First-principles data

| Crystal | Space group | Functional | Heat of formation [eV atom⁻¹] |
|---|---|---|---|
| rhombohedral Zr3TiO4S4 | R3 | r²SCAN | -2.66 |
| Co2Pt3O8 | P4332 | r²SCAN | -0.74 |